Al4CoNi (space group P2/m)
functional: EAM (force field)
V/N: 15 Å³/atom

Ta2W2Cu intermetallic (space group C2/m, #12)
functional: DFT-r2SCAN
density: 16.37 g/cm³
average nearest-neighbor distance: 2.700 Å
a-axis lattice constant: 13.47 Å
b-axis lattice constant: 4.428 Å
c: 2.711 Å
cell angle beta (conventional cell): 95.78 degrees